Formula, Space group, System, Method, Remark, Result
rhombohedral Li4PCl, R-3m, -1% equibiaxial strain in (0001), MACE-MPA-0 (machine-learned potential), -, "energy relative to the unstrained cell 1.079 meV/atom; mean in-plane stress, positive in tension -0.908 GPa"
trigonal Sn5Si7, P3m1, -0.8% equibiaxial strain in (10-10), PET-OMAD-S (machine-learned potential), -, "energy relative to the unstrained cell 1.074 meV/atom; mean in-plane stress, positive in tension -0.859 GPa"
tetragonal CaSrTi2O6, P4mm, -1.5% equibiaxial strain in (001), rigid-ion Morse (force field), doubtful, "energy relative to the unstrained cell 4.886 meV/atom; mean in-plane stress, positive in tension -4.569 GPa"
CdZnAsI, R3m, -3% biaxial strain in the (0001) plane, LDA, -, "energy relative to the unstrained cell 23.88 meV/atom; mean in-plane stress, positive in tension -4.536 GPa"
NaLiTaNbO6, R3, -2.4% biaxial strain in the (0001) plane, PBE, -, "energy relative to the unstrained cell 9.728 meV/atom; mean in-plane stress, positive in tension -5.466 GPa"
monoclinic WMoSi4, C2/m, sheared by +3% between the [001] and [010] axes, PET-OMAD-S (machine-learned potential), -, energy relative to the unstrained cell 6.816 meV/atom; shear stress 5.438 GPa
SnSSe, -, "2D sheet, -2.4% uniaxial strain along the shortest lattice vector", MACE-MPA-0+D3(BJ) (machine-learned potential), -, "energy relative to the unstrained cell 4.587 meV/atom; uniaxial stress, positive in tension -1.556 N/m"
SnS2, Fd-3m, +1.5% biaxial strain in the (001) plane, PBE, -, "energy relative to the unstrained cell 1.970 meV/atom; mean in-plane stress, positive in tension 0.884 GPa"
BaSrTi2O6, Fm-3m, +2.4% biaxial strain in the (110) plane, LDA, -, "energy relative to the unstrained cell 15.88 meV/atom; mean in-plane stress, positive in tension 8.859 GPa"
rock-salt NbC, Fm-3m, "+1.6% biaxial strain in the (001) plane, other dimensions held", MEAM (force field), -, "energy relative to the unstrained cell 14.03 meV/atom; mean in-plane stress, positive in tension 11.33 GPa"
Hf2MoCN2, P3m1, -1.5% biaxial strain in the (0001) plane, PET-OMat-S (machine-learned potential), -, "energy relative to the unstrained cell 6.947 meV/atom; mean in-plane stress, positive in tension -6.264 GPa"
tetragonal SrLaGaO4, I4mm, -1.5% equibiaxial strain in (110), PBEsol, -, "energy relative to the unstrained cell 5.819 meV/atom; mean in-plane stress, positive in tension -4.500 GPa"
tetragonal Mg2SO, P4/mmm, +1% equibiaxial strain in (001), PBE, -, "energy relative to the unstrained cell 1.613 meV/atom; mean in-plane stress, positive in tension 1.879 GPa"
trigonal Al2ScN3, P3m1, "ε_[1-100] = +4.5%, uniaxial", r2SCAN, -, "energy relative to the unstrained cell 17.28 meV/atom; uniaxial stress, positive in tension 10.47 GPa"
Ti2AgCu, P4mm, +3.38% shear strain between [001] and [100], PET-OMat-S (machine-learned potential), -, energy relative to the unstrained cell 4.648 meV/atom; shear stress 2.807 GPa
trigonal Co2Ni2Cu4Al7, P3m1, -2.4% equibiaxial strain in (0001), EAM (force field), -, "energy relative to the unstrained cell 9.282 meV/atom; mean in-plane stress, positive in tension -4.031 GPa"
MoS2, -, "2D sheet, ε_biax = +1.6% in plane", AM05, -, "energy relative to the unstrained cell 7.441 meV/atom; mean in-plane stress, positive in tension 2.568 N/m"
orthorhombic Hf4CN3, Cmmm, +1% equibiaxial strain in (100), PET-OMAD-S (machine-learned potential), -, "energy relative to the unstrained cell 3.637 meV/atom; mean in-plane stress, positive in tension 4.931 GPa"
trigonal In3GaSe2S2, P3m1, "ε_biax = -4.5% in the (0001) plane, all other strains zero", PBE+D3(BJ), -, "energy relative to the unstrained cell 36.90 meV/atom; mean in-plane stress, positive in tension -5.348 GPa"
rhombohedral W6Mo, R-3, +4.5% equibiaxial strain in (0001), r2SCAN, -, "energy relative to the unstrained cell 105.2 meV/atom; mean in-plane stress, positive in tension 22.26 GPa"
monoclinic Pb5SnSe6, P2/m, +1.6% equibiaxial strain in (010), GFN1-xTB (tight binding), -, "energy relative to the unstrained cell 7.010 meV/atom; mean in-plane stress, positive in tension 2.709 GPa"
AlN, F-43m, +1.6% uniaxial strain along [111], PBE, -, "energy relative to the unstrained cell 3.410 meV/atom; uniaxial stress, positive in tension 6.430 GPa"
orthorhombic SnSi3Ge4, Amm2, -1.2% equibiaxial strain in (010), PBE, -, "energy relative to the unstrained cell 3.201 meV/atom; mean in-plane stress, positive in tension -1.764 GPa"
rhombohedral BaTiO3, R3m, +4.5% shear strain between [0001] and [11-20], PBE, -, energy relative to the unstrained cell 2.652 meV/atom; shear stress 1.302 GPa